Simulation summary

a shorted capacitor of polar (Pca21) Hf0.5Zr0.5O2 (001) between Ti-ended TiN(111) electrodes (8 cation planes thick, ordered alloy, rock-salt TiN strained to fit the film, abrupt single-domain model, polarization counted from cubic fluorite, with 1/2 N added for each outermost cation at its top interface, polarized toward the top interface, at the interface that the polarization points toward) was studied in r²SCAN+rVV10 (remark: not checked against measurements; the film reconstructed here), where its areal density of contacts from the film's Zr to the electrode's Ti equals 11.4 per nm², its shortest length of contacts from the film's Zr to the electrode's Ti equals 2.87 Å, its mean length of contacts from the film's Zr to the electrode's Ti equals 3.14 Å, its areal density of contacts from the film's Hf to the electrode's Ti equals 12.6 per nm², its shortest length of contacts from the film's Hf to the electrode's Ti equals 2.90 Å and its mean length of contacts from the film's Hf to the electrode's Ti equals 3.40 Å.